Computed values

Within DFT-PBEsol, amorphous Ru35Ta65 (melt-quenched) (remark: a learned potential made the glass) is found to have a total DOS per atom at the Fermi energy of 0.84 states/(eV atom).
A suspended 0.57 nm diameter [010]-oriented nanowire of Ni₂Si (Pnma) (9 atoms per repeat, as Ni6Si3) was studied in PBEsol on rescaled r2SCAN geometries (remark: functionals differ widely on its moments), where its g(EF), electronic density of states per atom at the Fermi level equals 0.772 states/(eV atom).
Randomly placed Ag atoms on Mo sites in Mo (Im-3m) (6.0 per 100 lattice sites) was studied in LDA on PBEsol geometries, where its g(EF), electronic density of states per atom at the Fermi level equals 0.63 states/(eV atom).
A free-standing (101) slab, 0.75 nm thick, of W₂N (I4₁/amd) (12 atomic layers, both faces W-terminated and cut 0.94 Å above the next N/W layer) was studied in RPBE on rescaled r2SCAN geometries (remark: functionals differ widely on its moments), where its g(EF), electronic density of states per atom at the Fermi level equals 0.561 states/(eV atom).
A free-standing (100) slab, 1.05 nm thick, of OsAl (Pm3̄m) (7 atomic layers, both faces Al-terminated) was studied in PBEsol + non-self-consistent spin-orbit coupling on rescaled r2SCAN geometries, where its g(EF), electronic density of states per atom at the Fermi level equals 0.596 states/(eV atom).
Within DFT-r2SCAN, a free-standing 0.65 nm thick (11-20) film of MoP (P-6m2) (4 atomic layers, with 5.6 Cl atoms/nm² adsorbed in an ordered layer on the top face) (remark: magnetic here, unlike the bulk, perhaps spuriously; functionals differ widely on its moments) is found to have a DOS at EF per conductor atom of 0.395 states/(eV atom).
Randomly placed Ti atoms on Al sites in Al (Fm-3m) (2.9 per 100 lattice sites) was studied in r2SCAN on PBEsol geometries, where its g(EF), electronic density of states per atom at the Fermi level equals 0.41 states/(eV atom).
Within DFT-PBEsol, randomly placed Pt atoms on Ru sites in RuAl (Pm-3m) (2.8 per 100 lattice sites, or 6% of the Ru sites) is found to have a g(EF), electronic density of states per atom at the Fermi level of 0.75 states/(eV atom).
A suspended 0.83 nm diameter [100]-oriented nanowire of AuAl₂ (Fm3̄m) (18 atoms per repeat, as Al12Au6) was studied in RPBE on rescaled r2SCAN geometries, where its g(EF), electronic density of states per atom at the Fermi level equals 0.511 states/(eV atom).
Within r2SCAN on rescaled PBEsol geometries, a suspended 1.52 nm diameter [21̄1̄0]-oriented nanowire of Co (P6₃/mmc) (43 atoms per repeat) (remark: a lower magnetic state may have been missed) is found to have a g(EF), electronic density of states per atom at the Fermi level of 0.854 states/(eV atom).
Within DFT-PBEsol, tin atoms randomly occupying tungsten lattice sites in W (Im3̄m) (6.0 per 100 lattice sites) is found to have a g(EF), electronic density of states per atom at the Fermi level of 0.41 states/(eV atom).
Within LDA on PBEsol geometries, fluorine atoms randomly occupying nickel lattice sites in NiAl (Pm3̄m) (6.1 per 100 lattice sites, or 12% of the Ni sites) (remark: many defects may have changed form on relaxing) is found to have a g(EF), electronic density of states per atom at the Fermi level of 0.36 states/(eV atom).
amorphous Ru60Ta15N25 (melt-quenched) was studied in r2SCAN on PBEsol geometries (remark: its elements have begun to separate, so it may depend on the cell's size; a learned potential made the glass), where its total DOS per atom at the Fermi energy equals 0.67 states/(eV atom).
A free-standing (111) slab, 1.19 nm thick, of Ag (Fm3̄m) (5 atomic layers, with 6.9 Cl atoms/nm² adsorbed in an ordered layer on the top face) was studied in RPBE on rescaled r2SCAN geometries, where its DOS at EF per conductor atom equals 0.403 states/(eV atom).
Within RPBE on rescaled r2SCAN geometries, a suspended 1.33 nm diameter [010]-oriented nanowire of IrSi (Pnma) (32 atoms per repeat, as Ir16Si16) is found to have a g(EF), electronic density of states per atom at the Fermi level of 0.565 states/(eV atom).
Tungsten atoms randomly occupying ruthenium lattice sites in Ru (P6₃/mmc) (12.0 per 100 lattice sites) was studied in r2SCAN on PBEsol geometries, where its g(EF), electronic density of states per atom at the Fermi level equals 0.74 states/(eV atom).
Randomly placed Co atoms on Cu sites in Cu (Fm-3m) (2.9 per 100 lattice sites, begun with parallel moments) was studied in r2SCAN on PBEsol geometries (remark: a cell was relaxed with other moments than it ended with; this functional tends to overestimate metals' moments), where its g(EF), electronic density of states per atom at the Fermi level equals 0.30 states/(eV atom).
Within RPBE on rescaled r2SCAN geometries, a suspended 1.03 nm diameter [101̄0]-oriented nanowire of Pt₂Al₃ (P3̄m1) (38 atoms per repeat, as Al22Pt16) is found to have a g(EF), electronic density of states per atom at the Fermi level of 0.322 states/(eV atom).
Ruthenium atoms randomly occupying tantalum lattice sites in Ta₂N (P3̄m1) (12.1 per 100 lattice sites, or 18% of the Ta sites) was studied in DFT-PBEsol, where its g(EF), electronic density of states per atom at the Fermi level equals 0.43 states/(eV atom).
A free-standing (101) slab, 1.27 nm thick, of Os₂Al₃ (I4/mmm) (21 atomic layers, both faces Al-terminated and cut 0.59 Å above the next Al layer) was studied in RPBE on rescaled r2SCAN geometries (remark: functionals differ widely on its moments), where its g(EF), electronic density of states per atom at the Fermi level equals 0.473 states/(eV atom).
amorphous solid Ru₃₅Zr₆₅ (melt-quenched) was studied in DFT-PBEsol (remark: not fully relaxed; a learned potential made the glass), where its total DOS per atom at the Fermi energy equals 0.94 states/(eV atom).
Within LDA on PBEsol geometries, germanium atoms randomly occupying iridium lattice sites in Ir (Fm3̄m) (5.8 per 100 lattice sites) is found to have a g(EF), electronic density of states per atom at the Fermi level of 0.89 states/(eV atom).
A free-standing 1.11 nm thick (001) film of NiSi (Pnma) (16 atomic layers, both faces Si-terminated and cut 0.59 Å above the next Ni layer, with 5.9 F atoms/nm² adsorbed in an ordered layer on the top face) was studied in RPBE on rescaled r2SCAN geometries, where its DOS at EF per conductor atom equals 0.420 states/(eV atom).
Within DFT-PBEsol, scandium atoms randomly occupying aluminum lattice sites in Sc₂Al (P6₃/mmc) (5.9 per 100 lattice sites, or 18% of the Al sites) is found to have a g(EF), electronic density of states per atom at the Fermi level of 1.2 states/(eV atom).